Within TASK on r2SCAN geometries, GaN (P63mc) with Bi on 6.25% of the N sites (2.7×10²¹ cm⁻³) (periodic array of neutral dopants, at the undoped r2SCAN lattice, no spin-orbit coupling) (remark: not checked against measurements) is found to have a computed mean energy of the Bi p level in the gap (above the valence band edge) of 0.88 eV, a computed bottom of the Bi p level in the gap (above the valence band edge) of -0.06 eV, a computed top of the Bi p level in the gap (above the valence band edge) of 1.49 eV, a filling of the Bi p level in the gap of 100 % and a share on Bi of the Bi p level in the gap of 35 %. Bi-doped 4H-SiC (P6₃mc, 1.56% of C sites substituted, 7.6×10²⁰ cm⁻³) (ordered neutral h-site dopants, 4 Si neighbors, undoped-host lattice (r2SCAN), site sym. 3m, w/o SOC) was studied in TASK on r2SCAN geometries (remark: not checked against measurements; another form is close in energy, and other methods may prefer it; the valence band edge is ill-defined), where its computed mean energy of the Bi p level in the gap (above the valence band edge) equals 0.24 eV, its computed bottom of the Bi p level in the gap (above the valence band edge) equals -0.05 eV, its computed top of the Bi p level in the gap (above the valence band edge) equals 0.58 eV, its filling of the Bi p level in the gap equals 100 % and its share on Bi of the Bi p level in the gap equals 29 %.